Simulation summary

crystal; space group; system; method; remark; ΔE_f [eV]
Mg2LaSi2; P4/mmm; neutral Si vacancy, 40-atom cell, from the pure elements; optB88-vdW; doubtful: it includes the strain energy of another functional's geometry; 1.02
monoclinic In2GaAs3; P21, #4; Ga_{In}^0 center (site 1 of 2), 24-atom cell, chemical potentials of the pure elements; HSE06; doubtful: it includes the strain energy of another functional's geometry; -0.06
hexagonal CaSb; P-62m, #189; Ca_{i}^0 center, 36-atom host supercell, Sb-rich regime; SevenNet-0 (machine-learned potential); doubtful: the cell's symmetry or starting geometry may have kept it from a lower structure; 1.22
orthorhombic SrCa2WN4; Pmn21, #31; v_{W}^0 center, 32-atom cell, chemical potentials of the pure elements; TPSS; doubtful: it includes the strain energy of another functional's geometry; 7.63